OH-terminated α-cristobalite SiO₂(101) with 4.9 single Si-OH groups per nm², band of the O-H stretch of OH bonded to Si (2 modes per cell) at the reacting site before the step O-H* + Hf(NEtMe)4 → O-Hf(NEtMe)3* + HNEtMe, cell area 1.6 nm²; r2SCAN+rVV10 (remark: such values missed their lab check in r2SCAN+rVV10); mean harmonic wavenumber weighted by IR intensity 3773 cm-1; anharmonic vibrational frequency in the Morse approximation 3582 cm-1; ν̃_harm with H replaced by ²H 2747 cm-1
interstitial O in amorphous InGaZnO4 of low density (5.24 g/cm³), at a site where it rests at charge 0 as a peroxide ion, with O bonded to Ga at 1.93 Å, Zn at 2.25 Å, In at 2.48 Å, and O bonded to Zn at 2.11 Å, In at 2.15 Å, Zn at 2.38 Å; DD-PBE0 (remark: a learned potential made the glass; not checked against measurements, and a related check on crystals missed; a single hole may be bound too weakly; one site in one model; a lower form of another sort isn't counted); effective correlation energy U -0.75 eV
β-Si₃N₄, O interstitial defect adjacent to a H interstitial defect (Oᵢ–Hᵢ), charge 0, spin 1/2, about C1 symmetry, nucleus: O with 1 H at 0.97 Å, part of the defect and with the most spin; DD-PBE0 on HSE06 geometries (remark: this charge is never the stable one); isotropic ¹⁷O HFCC -56.5 MHz; oxygen-17 anisotropic hyperfine constant b, defined by A∥ = a + 2b -105 MHz; oxygen-17 quadrupole coupling constant (QCC) 10.8 MHz; Voronoi spin population of the atom 0.597 electrons
cubic SrTiO3 (space group Pm-3m), W on Sr's site, in the growth that favours it most, with chemical potentials relative to the elements of 0 eV for W and -3.9 eV for Sr; r2SCAN with HSE06 band edges + a polaron self-interaction correction (remark: not checked against measurements); ΔE_f(q = +3) with the Fermi energy at the VBM -6.29 eV